When gaseous RuF (name: ruthenium monofluoride) is calculated with binary-encounter-Bethe (BEB) theory on Hartree-Fock orbitals with an ωB97M-V threshold (remark: not checked against measurements; its ionization threshold is unsure; Hartree-Fock's electronic state may differ from DFT's), the peak total electron-impact ionisation cross-section is 7.08 Å² and the peak position of the electron-impact ionization cross section is 87 eV. When gaseous RuCpCl(CO)2 (name: dicarbonylchloro(cyclopentadienyl)ruthenium) is calculated with binary-encounter-Bethe (BEB) theory on Hartree-Fock orbitals with an ωB97M-V threshold (remark: not checked against measurements; Hartree-Fock's electronic state may differ from DFT's), the peak total electron-impact ionisation cross-section is 23.0 Å² and the peak position of the electron-impact ionization cross section is 81 eV. When gaseous LaF (name: lanthanum monofluoride) is calculated with binary-encounter-Bethe (BEB) theory on Hartree-Fock orbitals with an ωB97M-V threshold (remark: not checked against measurements; its ionization threshold is unsure; Hartree-Fock's electronic state may differ from DFT's; spin-contaminated), the peak total electron-impact ionisation cross-section is 8.47 Å² and the peak position of the electron-impact ionization cross section is 46 eV. We ran binary-encounter-Bethe (BEB) theory on Hartree-Fock orbitals with an ωB97M-V threshold on gaseous BH(NH3) (name: amminehydridoboron) (remark: not checked against measurements; a ground state's spin is unsure) and found that its peak total electron-impact ionisation cross-section is 6.77 Å² and its peak position of the electron-impact ionization cross section is 58 eV. We ran binary-encounter-Bethe (BEB) theory on Hartree-Fock orbitals with an ωB97M-V threshold on gaseous B(tBu)Cl2 (name: (tert-butyl)dichloroborane) (remark: not checked against measurements) and found that its peak total electron-impact ionisation cross-section is 18.0 Å² and its peak position of the electron-impact ionization cross section is 74 eV. We ran binary-encounter-Bethe (BEB) theory on Hartree-Fock orbitals with an ωB97M-V threshold on gaseous GaEtCl (name: chloro(ethyl)gallium) (remark: not checked against measurements) and found that its peak total electron-impact ionisation cross-section is 11.9 Å² and its peak position of the electron-impact ionization cross section is 71 eV. We ran binary-encounter-Bethe (BEB) theory on Hartree-Fock orbitals with an ωB97M-V threshold on gaseous Y(SMe)3 (name: tris(methanethiolato)yttrium) (remark: not checked against measurements; Hartree-Fock's electronic state may differ from DFT's) and found that its peak total electron-impact ionisation cross-section is 24.2 Å² and its peak position of the electron-impact ionization cross section is 65 eV. We ran binary-encounter-Bethe (BEB) theory on Hartree-Fock orbitals with an ωB97M-V threshold on gaseous RuF(CO)3 (name: tricarbonylfluororuthenium) (remark: not checked against measurements; Hartree-Fock's electronic state may differ from DFT's) and found that its peak total electron-impact ionisation cross-section is 13.0 Å² and its peak position of the electron-impact ionization cross section is 100 eV. We ran binary-encounter-Bethe (BEB) theory on Hartree-Fock orbitals with an ωB97M-V threshold on gaseous Cu(C2H4) (name: (ethylene)copper) (remark: not checked against measurements; Hartree-Fock's electronic state may differ from DFT's) and found that its peak total electron-impact ionisation cross-section is 8.50 Å² and its peak position of the electron-impact ionization cross section is 78 eV. We ran binary-encounter-Bethe (BEB) theory on Hartree-Fock orbitals with an ωB97M-V threshold on gaseous HSO2 (name: hydridodioxosulfur) (remark: not checked against measurements) and found that its peak total electron-impact ionisation cross-section is 5.47 Å² and its peak position of the electron-impact ionization cross section is 94 eV. When gaseous AlH2(SH) (name: dihydrido(sulfanyl)aluminium) is calculated with binary-encounter-Bethe (BEB) theory on Hartree-Fock orbitals with an ωB97M-V threshold (remark: not checked against measurements), the peak total electron-impact ionisation cross-section is 7.94 Å² and the peak position of the electron-impact ionization cross section is 58 eV. When gaseous GeMe3(OMe) (name: methoxytrimethylgermane) is calculated with binary-encounter-Bethe (BEB) theory on Hartree-Fock orbitals with an ωB97M-V threshold (remark: not checked against measurements), the peak total electron-impact ionisation cross-section is 16.2 Å² and the peak position of the electron-impact ionization cross section is 76 eV. We ran binary-encounter-Bethe (BEB) theory on Hartree-Fock orbitals with an ωB97M-V threshold on gaseous NiCl2(OH2) (name: aquadichloronickel) (remark: not checked against measurements; Hartree-Fock's electronic state may differ from DFT's) and found that its peak total electron-impact ionisation cross-section is 11.2 Å² and its peak position of the electron-impact ionization cross section is 78 eV. We ran binary-encounter-Bethe (BEB) theory on Hartree-Fock orbitals with an ωB97M-V threshold on gaseous Ru(O)H2 (name: dihydridooxoruthenium) (remark: not checked against measurements; Hartree-Fock's electronic state may differ from DFT's) and found that its peak total electron-impact ionisation cross-section is 7.09 Å² and its peak position of the electron-impact ionization cross section is 84 eV. When gaseous TiOCl (name: chlorooxotitanium) is calculated with binary-encounter-Bethe (BEB) theory on Hartree-Fock orbitals with an ωB97M-V threshold (remark: not checked against measurements; its ionization threshold is unsure; Hartree-Fock's electronic state may differ from DFT's), the peak total electron-impact ionisation cross-section is 8.25 Å² and the peak position of the electron-impact ionization cross section is 78 eV. When gaseous Ti(OMe) (name: methoxotitanium) is calculated with binary-encounter-Bethe (BEB) theory on Hartree-Fock orbitals with an ωB97M-V threshold (remark: not checked against measurements; Hartree-Fock's electronic state may differ from DFT's; a ground state's spin is unsure), the peak total electron-impact ionisation cross-section is 8.93 Å² and the peak position of the electron-impact ionization cross section is 70 eV. When gaseous SiF(NHMe) (name: fluoro(methylamido)silicon) is calculated with binary-encounter-Bethe (BEB) theory on Hartree-Fock orbitals with an ωB97M-V threshold (remark: not checked against measurements), the peak total electron-impact ionisation cross-section is 8.74 Å² and the peak position of the electron-impact ionization cross section is 78 eV. We ran binary-encounter-Bethe (BEB) theory on Hartree-Fock orbitals with an ωB97M-V threshold on gaseous GaCl2(OCH2CF3) (name: dichloro(2,2,2-trifluoroethoxo)gallium) (remark: not checked against measurements) and found that its peak total electron-impact ionisation cross-section is 15.3 Å² and its peak position of the electron-impact ionization cross section is 94 eV. When gaseous CoCl2(AsH3) (name: (arsine)dichlorocobalt) is calculated with binary-encounter-Bethe (BEB) theory on Hartree-Fock orbitals with an ωB97M-V threshold (remark: not checked against measurements; Hartree-Fock's electronic state may differ from DFT's), the peak total electron-impact ionisation cross-section is 13.8 Å² and the peak position of the electron-impact ionization cross section is 70 eV. When gaseous ZrCpCl (name: chloro(cyclopentadienyl)zirconium) is calculated with binary-encounter-Bethe (BEB) theory on Hartree-Fock orbitals with an ωB97M-V threshold (remark: not checked against measurements; Hartree-Fock's electronic state may differ from DFT's), the peak total electron-impact ionisation cross-section is 18.8 Å² and the peak position of the electron-impact ionization cross section is 69 eV. When gaseous CoO(OH) (name: hydroxooxocobalt) is calculated with binary-encounter-Bethe (BEB) theory on Hartree-Fock orbitals with an ωB97M-V threshold (remark: not checked against measurements; its ionization threshold is unsure; Hartree-Fock's electronic state may differ from DFT's), the peak total electron-impact ionisation cross-section is 5.93 Å² and the peak position of the electron-impact ionization cross section is 108 eV. We ran binary-encounter-Bethe (BEB) theory on Hartree-Fock orbitals with an ωB97M-V threshold on gaseous ZrBr (name: zirconium monobromide) (remark: not checked against measurements; Hartree-Fock's electronic state may differ from DFT's; a ground state's spin is unsure) and found that its peak total electron-impact ionisation cross-section is 10.5 Å² and its peak position of the electron-impact ionization cross section is 53 eV. When gaseous BMe(OH) (name: hydroxo(methyl)boron) is calculated with binary-encounter-Bethe (BEB) theory on Hartree-Fock orbitals with an ωB97M-V threshold (remark: not checked against measurements), the peak total electron-impact ionisation cross-section is 6.62 Å² and the peak position of the electron-impact ionization cross section is 78 eV. We ran binary-encounter-Bethe (BEB) theory on Hartree-Fock orbitals with an ωB97M-V threshold on gaseous CMe4 (name: neopentane) and found that its peak total electron-impact ionisation cross-section is 14.1 Å².